DFT results

1. HfTaNb2C4 (P4mm): DFT-PBEsol mean density of states in a window of roughly ±0.4 eV centred on EF 0.312 states/eV per atom